Within HSE06, a Mg2NiSi(10-10) slab in P6_3/mmc (10.6-Å-thick slab) is found to have a work function of 3.47 eV.